{"formula": "D0a Cu3Al", "xc": "revPBE", "remark": "doubtful: it includes the strain energy of another functional's geometry", "ΔH_f [eV per atom]": -0.18, "observed": "Cu3Al (phase not stated): formation enthalpy -16.8 kcal/mol, or -0.182 eV/atom (298 K)"}
{"formula": "rhombohedral MoS2", "case": "2D slab, number of layers: 4", "xc": "r2SCAN+D3(BJ)", "cleaving energy [J/m2]": 0.46}
{"formula": "NbNiAl2", "sg": "I-4m2", "xc": "GGA-PBE", "remark": "doubtful: it includes the strain energy of another functional's geometry", "ΔH_f [eV per atom]": -0.27}
{"formula": "alpha-quartz BeF2", "sg": "P3121", "xc": "PW91", "computed bandgap energy [eV]": 8.70}
{"formula": "In3GaTe4", "sg": "I-42m", "case": "(100) surface, 8.2 Å film", "xc": "PET-OMat-S (machine-learned potential)", "surface energy γ [J/m2]": 0.10}
{"formula": "LuYCo4", "sg": "F-43m", "case": "neutral Co vacancy, 24-atom cell", "xc": "GGA-PBE", "mean outward relaxation of the nearest neighbours around the defect [Å]": 0.034, "largest displacement of a host atom [Å]": 0.063}
{"formula": "(10-10) TiCoSi surface", "sg": "P-62m, #189", "case": "t_film = 20.9 Å", "xc": "GGA-PBE", "surface energy γ [J/m2]": 2.80}
{"formula": "ZrGe", "sg": "Fm-3m", "xc": "r²SCAN", "density of states within about 0.2 eV of the Fermi energy [states/eV per atom]": 0.214, "avg. Fermi velocity v_F [10⁵ m/s]": 5.117}